DFT results

When monoclinic BiSbSiO5 [#8] is calculated with DFT (r2SCAN), the bulk modulus is 76 GPa.
We ran PET-MAD-S 1.6 (machine-learned potential) on rhombohedral In3Al5P6Sb2 [#160] and found that its bulk modulus is 67 GPa.